1. BaCa3Sr2Fe2O12 in P-4: MS-PBEl (remark: doubtful) magnetic moment 0.40 μ_B/atom